compound  space group  case  theory  remark  result
Na monomer on Ir(111)  -  -  transition-state theory on PBEsol with r2SCAN+rVV10's prefactor  the same calculation in r2SCAN+rVV10 missed its lab check on barriers; only a scale, as the barrier is under 3 kT  Γ_hop per path in the easiest direction at 25 °C 5.6e+11 s⁻¹; Γ_hop per path in the easiest direction at 100 °C 6.5e+11 s⁻¹; Γ_hop per path in the easiest direction at 250 °C 7.8e+11 s⁻¹; Γ_hop per path in the easiest direction at 400 °C 8.6e+11 s⁻¹
a single Au adatom on Al(111) under 1.5% of biaxial tension  -  -  PBEsol  the same calculation in r2SCAN+rVV10 missed its lab check on metal adatoms  ΔE_ads from the free atom (negative = exothermic) -3.849 eV
a-In-Ga-O (cation ratio In:Ga = 1:1)  -  Ga atom (bonded to 5 O; 2.51 Å from the defect) at interstitial H (charge +1; as a hydroxyl; nearest metals Ga at 2.4 Å, Ga at 2.5 Å, Ga at 2.5 Å, Ga at 2.6 Å and In at 3.2 Å)  HSE06 on r2SCAN geometries  such values missed their lab check; a learned potential made the glass  ⁷¹Ga quadrupole coupling constant (C_Q) -28.2 MHz
wurtzite AlN  -  defect pair of N-site S and the N self-interstitial, in its lowest form at each charge  r2SCAN  the pair may not be bound; not checked against measurements  (1+/0) thermodynamic transition level above the valence band edge 0.98 eV; pressure derivative of the (+1/0) level position above the valence-band maximum 5 meV/GPa; pressure coefficient of the energy separation from the (+1/0) level up to the CBM 37 meV/GPa
TiO2 (anatase, 16 f.u.) with Ti partially replaced by 1 Nd and 1 Ta  -  lowest arrangement found, stress-free, space group P1, the ideal anatase cell's axes a ≤ b  PBEsol  not checked against measurements; functionals disagree on whether it's polar; the cell is polar, so this may be a frozen ferroelectric's response; includes local shifts around the defects  point-charge polarization with formal ionic charges 5.7 μC/cm2
free-standing GeO2 in the rutile structure (P42/mnm, (001) slab, thickness = 10 cation layers)  -  2×2 cell, with 4 H2O taken up on each face per 78 Å² cell  r2SCAN+rVV10  the same calculation in HSE06 missed its lab check; sensitive to the arrangement of H; the k-mesh can miss a band edge  ionization energy from the bulk VBM averaged over both surfaces 6.37 eV
reaction N2H4* → 2 NH2* on Ru(10-15) precovered with 1.8 (EtCp) per nm²  -  1.69 nm² cell  RPBE//rev-vdW-DF2  the clean surface's cell may differ in width  TS energy shift, covered minus clean surface, gas-referenced 0.56 eV
ferroelectric o-phase (Pca21) HfO2 (111) layer between two grounded Ru (0001) contacts  -  6 cation planes thick, hcp Ru strained to fit the film, abrupt single-domain model, polarization counted from cubic fluorite, with 1/2 O added and 1/2 H added for each outermost cation at its top interface, polarized toward the top interface  r2SCAN+rVV10  not checked against measurements  out-of-plane polarization change ΔP_z from cubic fluorite to the film-center structure at zero field 35.3 μC/cm2; dielectric displacement at the film centre 36.0 μC/cm2; out-of-plane strain ε_zz in the middle of the film (vs. bulk at the same in-plane lattice constants) 0.0 %; mean out-of-plane polar shift between the cation and anion sublattices in the bulk 0.17 Å
dissociation of adsorbed CH3O into HCHO* and H* on Al-terminated NiAl(100)  -  -  harmonic transition-state theory on RPBE//rev-vdW-DF2  -  200 °C forward rate constant, log10(k/s⁻¹) -0.6; 300 °C forward rate constant, log10(k/s⁻¹) 1.7; 400 °C forward rate constant, log10(k/s⁻¹) 3.3; log10 k_b (s⁻¹ per site, unit coverages) at 300 °C 1.8
sinoite (Si2N2O)  -  defect pair of Si-site Al and a N antisite on the O site, charge 0, spin 1, about C1 symmetry, nucleus: N with 1 Si at 1.75 Å and 1 Al at 1.88 Å, part of the defect and with the most spin  r2SCAN on HSE06 geometries  in a test radical the isotropic part was over 25% off the all-electron value  ¹⁴N Fermi contact hyperfine constant 41.3 MHz; ¹⁴N dipolar HFCC A_dip (A∥ = A_iso + 2A_dip) -19.5 MHz
β-Ga2O3  C2/m  Hf on Ga's site next to Li on Ga's site, charge -1, on the Ga site with 6 O at 1.94 to 2.07 Å  r2SCAN  such values missed their lab check  initial-state chemical shift of the oxygen 1s binding energy for one atom 3.3 Å from the centre of the defect, referenced to the perfect lattice -1.38 eV; initial-state O 1s ΔBE referenced to the defect-free host (1 atom, distance to defect center 3.4 Å, algebraic minimum over 2 nonequivalent sites at that distance) -1.09 eV; initial-state O 1s core-level binding energy shift relative to the pristine crystal for an atom 3.4 Å from the defect center (higher value of 2 inequivalent site types at that distance) -0.14 eV; initial-state chemical shift of the oxygen 1s binding energy for one atom 3.5 Å from the centre of the defect, referenced to the perfect lattice -0.28 eV
homogeneous gas-phase protolytic reaction between Mo(CH3O)F5 and CH3OH producing Mo(CH3O)2F4 and HF  -  -  transition-state theory with Eckart tunneling on r2SCAN-D4//ωB97X-D3(BJ)  the same calculation in ωB97M-V missed its lab check on rates  log₁₀[k_∞(100 °C)/(cm³ molec⁻¹ s⁻¹)] -20.0; log₁₀[k_∞(200 °C)/(cm³ molec⁻¹ s⁻¹)] -19.0; log₁₀[k_∞(300 °C)/(cm³ molec⁻¹ s⁻¹)] -18.4; log₁₀[k_∞(400 °C)/(cm³ molec⁻¹ s⁻¹)] -17.9
monoclinic ZrO2  P21/c, no. 14  defect pair of O-site Cl and Zr-site La, charge +1, spin 1/2, on the O site with 3 Zr at a mean 2.09 Å, about C1 symmetry, nucleus: O with 4 Zr at 2.17 to 2.28 Å, 2.8 Å from the atom with the most spin  DD-PBE0 on HSE06 geometries  this charge is never the stable one  ¹⁷O isotropic hyperfine coupling constant -4.96 MHz; electron–nuclear dipolar coupling constant T for ¹⁷O (A∥ = A_iso + 2T) -4.40 MHz; nuclear quadrupole coupling constant of ¹⁷O -0.94 MHz; Voronoi spin population of the atom 0.024 electrons
Zn ad-cluster of 4 atoms on Ag(111)  -  lowest heaped or upright form  r2SCAN+rVV10  -  minimum Zn–Zn distance within the cluster 2.48 Å; shortest distance to a surface Ag atom 2.61 Å; net atomic charge summed over the cluster, Bader method 0.45 e; sum of the Hirshfeld spin moments of the cluster atoms 0.0 μ_B; E_adh, frozen free-cluster reference (positive = bound) 3.58 eV
otherwise unpassivated GaN(10-10) surface  -  reaction H2O(g) + H* → OH* + H2(g) (exchange with a surface group; the molecule's H atom bonds to the surface group's H atom, and the rest of the molecule stays on the surface) at a surface Ga atom, 1.32 nm² cell  HSE06-D3(BJ)//r2SCAN+rVV10  not checked against measurements  reaction energy after desorption of the gaseous product, relative to the separated reactants -0.46 eV
InGaZnO4 in a low-density amorphous state at 5.53 g/cm³  -  In atom (neighbours O at 2.08, 2.16, 2.21, 2.25, 2.25 and 2.35 Å; nearest metal Ga at 3.09 Å; 4.0 Å from the defect) at an O vacancy with one H 2.1 Å away (charge 0; as H on metal; the missing O was bonded to 2 In and 1 Zn; the metals nearest to the vacant site are In at 2.1 Å, In at 2.1 Å, Zn at 2.4 Å, Zn at 3.6 Å and Zn at 3.6 Å)  HSE06 on r2SCAN geometries  not checked against measurements; a learned potential made the glass; the structure isn't a minimum in HSE06; it may ionize in a larger cell; this method's Ga and In couplings were 30 to 70% too small in two measured radicals; the isotropic part lacks core polarization; this form is never the stable one in HSE06  ¹¹⁵In hyperfine tensor average (A_xx + A_yy + A_zz)/3 64.4 MHz; weakest principal hyperfine coupling to the indium-115 nucleus 64.3 MHz; principal ¹¹⁵In hyperfine coupling constant of intermediate magnitude 64.4 MHz; ¹¹⁵In A-tensor principal value (largest by absolute value) 64.6 MHz
Zn4SeS3  P-43m, no. 215  Se-site Bi, an ordered alloy  r2SCAN with HSE06 band edges  this method missed its lab check on levels  0–0 transition energy for hole capture starting from charge state -1 1.58 eV; d_FC (hole capture, initial charge state -1) 0.35 eV; average phonon energy for hole capture in charge state -1 25 meV; lower limit of the Huang-Rhys parameter for hole capture at q = -1 14.0; ΔE_b (classical, nonradiative hole capture, q = -1) 1.06 eV; PL FWHM (300 K, hole capture, initial charge -1) 0.33 eV
reaction Sc(CH3NCH2)* → Sc* + CH3NCH2* on Sc/Si-terminated ScSi(010) (axes c < a < b)  -  -  rev-vdW-DF2  -  Sc-C bond length in the transition state (breaking bond) 3.11 Å; magnitude of the imaginary vibrational wavenumber at the saddle point, slab kept rigid 146 1/cm; q_ads(TS), net Bader charge -0.73 e; ZPVE correction to the forward barrier height -0.07 eV
tungsten on the hafnium site near the a-HfO2/1L-WSe2 interface  -  2.7 Å into the amorphous HfO2 from interface 1, at a site bonded to 7 O  r2SCAN+rVV10  one site in one model; the same calculation in HSE06 missed its lab check  effective electron correlation energy, U_eff, of the defect in charge state +1 0.70 eV
Ni(PF3)4 adsorbed on (111)-oriented, Ni/Si-terminated NiSi after prior adsorption of 1.9 PF3 per nm²  -  1.54 nm² cell  r2SCAN+rVV10//rev-vdW-DF2  the same calculation in rev-vdW-DF2 missed its lab check on clean surfaces  ΔE_ads (negative for stable adsorption) -0.82 eV; change in adsorption energy relative to the clean surface (positive = weaker binding) -0.19 eV
O diffusion along the bcc Nb Σ3[1-10](112) STGB  -  -  RPBE  the same calculation in r2SCAN missed its lab check  Q along [1-10] (formation + migration) 1.33 eV; Q along [11-1] (formation + migration) 1.31 eV; activation energy in the easiest direction minus the bulk value 0.39 eV; Q_gb − Q_v + E_seg (minimum over directions, E_seg < 0 for segregation) 0.15 eV
perovskite BaZrO3 with 2 Nb for Zr and 1 Ba vacancy in 8 formula units  -  lowest arrangement found, stress-free, space group R-3m  PBEsol  not checked against measurements  frequency of the lowest optical mode at Γ in the 39-atom cell without LO-TO splitting 56 1/cm; max. optical phonon freq. at Γ (39-atom cell, no NAC) 813 1/cm
amorphous In-Ga-Zn oxide (In:Ga:Zn = 2:1:2)  -  Zn atom (bonded to 5 O; 3.09 Å from the defect) at an O vacancy with one H 2.1 Å away (charge -1; as H on metal; the missing O was bonded to 3 In and 1 Zn; the metals nearest to the vacant site are Zn at 1.7 Å, In at 1.7 Å, In at 2.1 Å, In at 2.6 Å and Zn at 3.6 Å)  HSE06 on r2SCAN geometries  such values missed their lab check; a learned potential made the glass; it may ionize in a larger cell; metals trap two of the electrons, and in HSE06 such forms are almost never as stable as charge +1; the sign means little, as η is near 1  C_Q(⁶⁷Zn) 19.4 MHz
polar Pca2_1 Hf0.5Zr0.5O2(001) slab between two TiN(110) electrodes held at the same potential  -  8 cation planes thick, ordered alloy, rock-salt TiN strained to fit the film, abrupt single-domain model, polarization counted from cubic fluorite  RPBE on r2SCAN+rVV10 geometries  the same calculation in r2SCAN+rVV10 missed its lab check; includes any change in the interface's bonding  n-type Schottky barrier for P away from the electrode relative to P toward it 1.32 eV